Formula & Space group & System & Theory & Remark & Result \\
\hline
Al5GaP3As3 & P31m & - & PBE & - & mean electron mass 0.35 electron masses \\
(110) TlIn surface & Imma & film thickness 5.6 Å & PW91 & - & work function 3.70 eV \\
CdGa2GeN4 & I-4 & neutral gallium-on-germanium antisite defect (GaGe), 32-atom cell, chemical potentials of the pure elements & PBEsol & - & defect formation energy 1.04 eV \\
(001) bcc tantalum surface & - & film thickness 11.5 Å & PBE & - & density of states within about 0.2 eV of the Fermi level 1.064 states/eV per atom \\
Bi2InSbTe6 & - & free-standing 2D crystal & PBE & doubtful & electron affinity 4.88 eV \\
ordered Hf0.25Zr0.75N & Pm-3m & - & r²SCAN & - & transverse speed of sound in a polycrystal 4.258 km/s; elastic Debye temperature 616.3 K \\
RbK2B2Ta3O12 & Amm2 & - & PBEsol & - & density 5.773 g/cm³; mean distance to the nearest neighbour 1.846 Å; lattice constant a 3.917 Å; lattice constant b 15.27 Å; lattice constant c 8.848 Å; mean distance from K to its 17 nearest neighbours 3.083 Å \\
(11-20) LiBSe2 surface & P3m1 & film thickness 3.5 Å & LDA & - & calculated smallest direct gap 2.422 eV \\
(010) ordered GeSe0.5Te0.5 surface & Cm & film thickness 4.0 Å & LDA & doubtful: it includes the strain energy of another functional's geometry & surface energy 0.38 J/m² \\
(100) ScCo2Si2 surface & I4/mmm & film thickness 5.6 Å & SevenNet-0 (machine-learned potential) & - & surface energy 1.96 J/m² \\
(11-20) ordered AlP0.5As0.5 surface & R3m & film thickness 7.9 Å & LDA & - & ionization potential 5.73 eV \\
(010) PtNiSi2 surface & Pmc2_1 & film thickness 5.9 Å & PBEsol & doubtful: it includes the strain energy of another functional's geometry & surface energy 2.40 J/m² \\